Calculated properties

## PtFeO₂ in #166, (112̄0) slab, 5.6 Å thick film
r2SCAN meta-GGA results
surface energy: 1.26 J m⁻²

## V7W6 in R-3m, (10-11) surface, 8.4 Å film
SG4 results
remark: doubtful: it includes the strain energy of another functional's geometry
surface energy: 3.36 J m⁻²